DFT results

Compound  System  Method  Remark  Ground-state QTAIM charge of C [e]  Final-state partial charge on C from Bader analysis, including the charge of the core hole [e]  Gain in QTAIM electron population of the adsorbate due to the core hole (exaggerates the charge transfer)
hydroxyl-covered monoclinic HfO₂(1̄11) with OH densities of 2.3 nm⁻² (terminal) and 2.3 nm⁻² (bridging)  C atom (in C4H12NSi; bonded to 3 H and C; one of 2 alike) of the adsorbed product of the step O-H* + SiH2(NEt2)2 → O-SiH2(NEt2)* + HNEt2, coverage 0.76 × 10¹⁴ cm⁻²  r2SCAN on r2SCAN+rVV10 geometries  the product may have lower forms  0.01  -1.10  0.11